DFT results

Formula  Space group  Case  Method  Remark  Result
clean TiN(100) surface after uptake of 11.2 Br atoms/nm²  -  reaction Br(g) → Br(surface), 0.71 nm² cell  rev-vdW-DF2//r2SCAN+rVV10  not checked against measurements; a rebuilt layer, which a real surface needn't reach  ΔEr averaged over coverage from 0 to this value -2.60 eV
gaseous Hf(OSi(OH)(OSiH3)2)Cp2Cl  -  -  ωB97X-D3(BJ)  -  permanent electric dipole moment (μ) 5.17 D
Ga dangling bond (back-bonds to two As and one O) near Al₂O₃ on In₀.₅Ga₀.₅As(001) with a cation-terminated surface  -  0.5 Å into the In0.5Ga0.5As from interface 2, the lower cation-terminated (001) face of In0.5Ga0.5As against Al2O3, total charge +1, reaction: Ga-H → bare Ga + H in a nearby bond  DFT (r2SCAN)  one path at one site in one model; the bonds that change differ from those named; the products have a lower arrangement; not checked against measurements  energy of the final state relative to the neutral passivated site alone and a hole at the valence edge of In0.5Ga0.5As 1.04 eV
substrate-free HfO₂ film with a thickness of 6 cation layers, cut parallel to the (001) plane of the polar Pca21 crystal  -  polar axis c, 1×2 cell, with 2 × (OH⁻ added on the positive face and H⁺ added on the negative face), doped with 1 Y for Hf and 1 interstitial H per 52 Å² cell, dopants in the outermost cation layer at the polarization's negative face  LDA on r2SCAN+rVV10 geometries  not checked against measurements  solution energy (taking up bixbyite Y2O3 and H2O and giving off monoclinic HfO2) -1.958 eV per Y
interstitial molecular N₂ in amorphous indium gallium oxide (In:Ga = 3:1)  -  at a site beside a void where it rests at charge 0 as an N2 molecule, with N bonded to In at 2.60 Å, and N bonded to In at 2.49 Å, Fermi level at the conduction band minimum, against N2 gas  HISS  a learned potential made the glass; not checked against measurements; without dispersion; one site in one model  formation energy of the defect in the 0 charge state 1.93 eV
bare Ru(0001) slab  -  reaction Ru(acac)2(CO)2 → Ru(acac)2(CO)* + CO* (Ru(acac)2(CO)2 = bis(acetylacetonato)dicarbonylruthenium) at a full inhibitor layer of (dimethylamino)trimethylsilane (bound by SiMe3(NMe2) → SiC5H14N* + ½ H2; 1.9 per nm²), 1.57 nm² cell  rev-vdW-DF2//r2SCAN+rVV10  not checked against measurements; the inhibitors move aside, over an unknown barrier  E(adsorbed products) − E(separated reactants) -0.85 eV
gas-phase electron-impact dissociative ionization MoO₂(OH) + e⁻ → OH⁺ + MoO₂ + 2e⁻  -  -  B2GP-PLYP-D3(BJ)//ωB97X-D3(BJ)  not checked against measurements  thermochemical threshold at 0 K 17.84 eV
α-cristobalite SiO₂(101) surface with 4.9 single silanol groups per nm²  -  surface Si atom (bonded to 3 O, and to Si of the adsorbate; 1.4 Å below the adsorbate-free surface's top heavy atom) beside reacted SiCl2 (turned into Cl2HOSi (with OH from the slab, on Si)), coverage 0.61 per nm²  HSE06 ΔSCF on r2SCAN+rVV10 geometries  its lab check passed, but had no case like this; other products may be lower  EB(Si 2p3/2) (adsorbate-free surface E_vac = 0, calibrated to one experimental line) 107.98 eV; binding energy offset of the silicon 2p3/2 photoemission peak from the substrate's own peak -0.71 eV
gas-phase reaction C6H5NH2 + SiCl(OSiH3)3 → HCl + Si(OSiH3)3(NHC6H5)  -  second reactant: a molecular model of a chloride; surface modeled: silica  ωB97X-D3(BJ)  -  reacting H-N bond length in reactant 1 1.01 Å; Mayer bond order of the reacting H-N bond in the first reactant 0.98; internuclear distance of the reacting Si–Cl bond in the second reactant 2.06 Å; Mayer bond order in reactant 2 of the Si–Cl bond involved in the reaction 1.12; Hirshfeld charge of the reacting Si atom in the second reactant 0.57 e
otherwise H-terminated Si(001)-(2×1)  -  reaction AsH2* + H* → AsH* + H2(g) (elimination from an adsorbed fragment; the group's H leaves with the other site's H, and its As atom bonds to that site) at the two atoms of one dimer (Si-AsH2 and Si-H), 2.36 nm² cell  transition-state theory on RPBE//r2SCAN+rVV10  not checked against measurements; a structure isn't fully relaxed  log10 of the rate coefficient for crossing the barrier, in s⁻¹, at 400 °C -2.2; log10 of the rate coefficient for crossing the barrier, in s⁻¹, at 600 °C 1.8; log10 of the rate coefficient for crossing the barrier, in s⁻¹, at 800 °C 4.2; log10 of the rate coefficient for crossing the barrier, in s⁻¹, at 1000 °C 5.9
Mo  Im-3m, No. 229  Mo-site Bi impurity at the screw dislocation (b = 1/2⟨111⟩), Burgers vector 1/2⟨111⟩, line along ⟨111⟩, one defect per 8.1 Å of line  r2SCAN on PBEsol geometries  this method missed its lab check in other metals  dislocation binding energy Eb (Eb > 0 means attraction) 0.87 eV
single platinum atom on the (111) face of nickel  -  -  RPBE  the same calculation in r2SCAN+rVV10 missed its lab check on metal adatoms  adsorption energy relative to the free atom (negative = bound) -4.117 eV